DFT results

[transition-state theory on rev-vdW-DF2//r2SCAN+rVV10] otherwise H-terminated Si(001)-(2×1), reaction Si4H10(g) → Si2H5* + Si2H5* (dissociative adsorption) at the two atoms of one dimer (bare Si and bare Si), 2.36 nm² surface cell (remark: r2SCAN+rVV10 missed its lab check on barriers; a lower path may exist): lg(r/s⁻¹) per free surface site, gas → TS, 1 Torr, 400 °C = -1.0, lg(r/s⁻¹) per free surface site, gas → TS, 1 Torr, 600 °C = -0.6, lg(r/s⁻¹) per free surface site, gas → TS, 1 Torr, 800 °C = -0.3, lg(r/s⁻¹) per free surface site, gas → TS, 1 Torr, 1000 °C = -0.1, lg(k/s⁻¹), adsorbed state → TS, at 400 °C = 7.0, lg(k/s⁻¹), adsorbed state → TS, at 600 °C = 8.6
[transition-state theory on r2SCAN+rVV10] α-cristobalite SiO2(101) with 4.9 single silanols per nm², etch step (*O)3Si(SH) + H2O(g) → (*O)3Si(OH) + H2S(g) (H2O replacing SH), 1.63 nm² cell (remark: this method missed its lab check on barriers; a higher saddle may lie on the way): common logarithm of the rate in s⁻¹ per empty site for crossing the barrier from the gas at 1 Torr and 250 °C = -3.6, common logarithm of the rate in s⁻¹ per empty site for crossing the barrier from the gas at 1 Torr and 600 °C = -1.3, log₁₀[k(25 °C)/s⁻¹] for reaction from the adsorbed complex = -8.5, log₁₀[k(250 °C)/s⁻¹] for reaction from the adsorbed complex = 0.5, log₁₀[k(600 °C)/s⁻¹] for reaction from the adsorbed complex = 5.2
[transition-state theory on HSE06-D3(BJ)//r2SCAN+rVV10] bare silicon (001) wafer surface, 2×1 reconstructed, reaction C2H4(g) → C2H4* (addition to dangling bonds; one C atom bonds to each site) at the two atoms of one dimer (bare Ge and bare Ge), 2.36 nm² surface cell (remark: r2SCAN+rVV10 missed its lab check on barriers): lg(r/s⁻¹) per free surface site, gas → TS, 1 Torr, 400 °C = 4.6, lg(r/s⁻¹) per free surface site, gas → TS, 1 Torr, 600 °C = 4.0, lg(r/s⁻¹) per free surface site, gas → TS, 1 Torr, 800 °C = 3.6, lg(r/s⁻¹) per free surface site, gas → TS, 1 Torr, 1000 °C = 3.4, lg(k/s⁻¹), adsorbed state → TS, at 400 °C = 9.6, lg(k/s⁻¹), adsorbed state → TS, at 600 °C = 10.2
[transition-state theory on rev-vdW-DF2//r2SCAN+rVV10] clean germanium (111) surface with a 2×2 array of adatoms, reaction Ge2H6(g) → GeH3* + GeH3* (dissociative adsorption; GeH3 goes to the Ge adatom and GeH3 to the Ge rest atom) at an adatom and the nearest rest atom (bare Ge and bare Ge), 1.66 nm² surface cell (remark: r2SCAN+rVV10 missed its lab check on barriers): lg(r/s⁻¹) per free surface site, gas → TS, 1 Torr, 300 °C = -2.9, lg(r/s⁻¹) per free surface site, gas → TS, 1 Torr, 400 °C = -2.1, lg(r/s⁻¹) per free surface site, gas → TS, 1 Torr, 500 °C = -1.6, lg(k/s⁻¹), adsorbed state → TS, at 300 °C = 4.6, lg(k/s⁻¹), adsorbed state → TS, at 400 °C = 5.7, lg(k/s⁻¹), adsorbed state → TS, at 500 °C = 6.5
[transition-state theory on HSE06-D3(BJ)//r2SCAN+rVV10] β-Si3N4(0001) terminated with 6.0 NH2 and 6.0 NH groups per nm², reaction N-HfCl(NH2)2* + NH3 → N-Hf(NH2)3* + HCl (co-reactant's ligand exchange; following N-H* + HfCl4 → N-HfCl3* + HCl and then N-HfCl3* + NH3 → N-HfCl2(NH2)* + HCl and then N-HfCl2(NH2)* + NH3 → N-HfCl(NH2)2* + HCl; the grafted Hf is bonded to one N and three NH2 of the surface), 1.50 nm² surface cell (remark: r2SCAN+rVV10 missed its lab check on barriers; the products lie above the transition state): lg(r/s⁻¹) per free surface site, gas → TS, 1 Torr, 100 °C = -4.5, lg(r/s⁻¹) per free surface site, gas → TS, 1 Torr, 200 °C = -3.1, lg(r/s⁻¹) per free surface site, gas → TS, 1 Torr, 300 °C = -2.1, lg(r/s⁻¹) per free surface site, gas → TS, 1 Torr, 400 °C = -1.4, lg(k/s⁻¹), adsorbed state → TS, at 100 °C = -0.5, lg(k/s⁻¹), adsorbed state → TS, at 200 °C = 2.1
[transition-state theory on RPBE//r2SCAN+rVV10] hydrogen-terminated GaN(0001) surface, reaction GaCl(g) + H* → GaHCl* (insertion in a surface bond) at a surface Ga atom, H on 3 of every 4 surface atoms, 1.05 nm² slab cell (remark: not checked against measurements): lg(r/s⁻¹) per free surface site, gas → TS, 1 Torr, 700 °C = -2.4, lg(r/s⁻¹) per free surface site, gas → TS, 1 Torr, 900 °C = -1.6, lg(r/s⁻¹) per free surface site, gas → TS, 1 Torr, 1100 °C = -1.0, lg(k/s⁻¹), adsorbed state → TS, at 700 °C = 4.3, lg(k/s⁻¹), adsorbed state → TS, at 900 °C = 5.8, lg(k/s⁻¹), adsorbed state → TS, at 1100 °C = 6.9